DFT results

Calculations on the (10-11) face of alpha-titanium (19.8 Å thick) with r²SCAN yield an average DOS within approximately ±0.2 eV of the Fermi level of 1.233 states/eV per atom.
With HISS, we obtain for Ca2Cu4Zn3Al (P-4m2) an average DOS within approximately ±0.4 eV of the Fermi level of 0.356 states/eV per atom.
Calculations on neutral interstitial Sb in La2Pd4BiSb3 (P-4m2) (30-atom simulation cell, with respect to the elemental phases) with HSE (remark: doubtful: it includes the strain energy of another functional's geometry) yield a formation energy of 1.9 eV.
Calculations on a neutral As vacancy (site 3 of 5) in In4Ga2PAs5 (Pm) (24-atom simulation cell, with respect to the elemental phases) with r²SCAN+D3(BJ) yield a formation energy of 2.8 eV.
Calculations on YbIn2O4 (R-3m) with GGA-PBEsol yield an average volume per atom of 14 Å³ per atom.
Calculations on Hf2FeCoNi5 (P-1) with r²SCAN yield an enthalpy of formation of -0.4 eV atom⁻¹.
Calculations on ordered W0.75Mo0.25C (P-6m2) with r²SCAN yield an average volume per atom of 10 Å³ per atom.
With LDA, we obtain for MnCrPt6 (P4/mmm) (remark: doubtful) an E_MCA (positive: easy axis, negative: easy plane) of -0.010 meV/atom and a K_MCA (> 0 for an easy axis) of -0.116 MJ/m³.
Calculations on a neutral Si vacancy in In2GeSiO7 (Cm) (44-atom simulation cell, with respect to the elemental phases) with GGA-PBEsol (remark: doubtful: the cell isn't fully relaxed) yield a formation energy of 12.7 eV.
With PBEsol+DMFT, we obtain for Nb substituting for Al in τ-MnAl (P4/mmm) (12.5% Nb) a largest long-lived d-shell local moment in the paramagnetic state of 2.313 μB and a max. instantaneous d moment of 2.838 μB.
With SevenNet-l3i5 (machine-learned potential), we obtain for the (0001) face of FeCo4 (R-3m) (12.0 Å thick) an E_surf of 2.5 J/m^2.
With GGA-PBEsol, we obtain for a film with its surfaces parallel to the (10-10) planes of cadmium(II) oxide (approx. thickness 13 Å, Se instead of the outermost O) a mean nearest-neighbor separation of 2.212 angstrom, a separation of the outermost nuclei along the surface normal of 12.18 angstrom and a distance from a substituted site to the nearest host atom in the film of 2.554 angstrom.